DFT results

At the DFT (PBEsol) level, the band of the bend of CH bonded to two C and Hf (the highest in wavenumber of 4 such; 2 modes per cell) at the reacting site after the step O-H* + Hf(MeCp)2Me(OMe) → O-Hf(MeCp)2Me* + MeOH on α-cristobalite SiO2(101) slab bearing 4.9 single silanols (≡Si-OH) per square nanometer of surface (1.6 nm² cell) (remark: not checked against measurements; the product may have lower forms) shows an infrared intensity I⊥ (per cell, field perpendicular to the surface plane) of 4.1 km/mol.